Simulation summary

crystal; symmetry; system; method; result
YAu8Al4; I4/mmm, no. 139; (101) surface plane; DFT (r2SCAN); surface energy σ 1.00 J/m^2
Mg2GeS4; Pnma; -; r²SCAN+rVV10; phonon thermal conductivity κph in the direction where it is highest, from the Boltzmann equation with r2SCAN at 300 K 6.27 W/m-K
Ga2Ti2O7; P-1, no. 2; -; DFT (r2SCAN); cell volume per atom 10.2 Å³/atom
SrNiAl4; Cmcm, no. 63; -; DFT (r2SCAN); "modulus of rigidity 57 GPa; E-modulus 135 GPa"